Simulation summary

r2SCAN on HSE06 geometries gives a silicon-on-zirconium substitution in monoclinic ZrO2 (P2_1/c) (charge +1, spin 1/2, about C1 symmetry, nucleus: Zr with 7 O at 2.03 to 2.29 Å, 2.12 Å from the atom with the most spin) (remark: the isotropic part is numerically unsure by about 3 MHz; the isotropic part lacks core polarization; in a test radical the isotropic part was over 25% off the all-electron value) an isotropic ⁹¹Zr HFCC of 10.3 MHz.
HSE gives the complex formed by a carbon-on-oxygen substitution and interstitial hydrogen in ordered Hf0.5Zr0.5O2 (Pc) (polar orthorhombic phase, Hf and Zr in alternate (001) planes, charge 0, spin 1/2, on the O site with 2 Hf and 1 Zr at a mean 2.11 Å, about C1 symmetry, nucleus: Zr with 6 O at 2.05 to 2.29 Å and 1 C at 2.30 Å, 2.3 Å from the atom with the most spin) (remark: this charge is never the stable one; the isotropic part is numerically unsure by about 3 MHz; the isotropic part lacks core polarization) an isotropic ⁹¹Zr HFCC of -60.1 MHz.